When Ti2NbV2Fe (C2/m) is calculated with RPA@r2SCAN, the ΔH_mix relative to Ti2V3Fe (R-3m) and Ti2Nb3Fe (R-3m) is 16.96 meV/atom.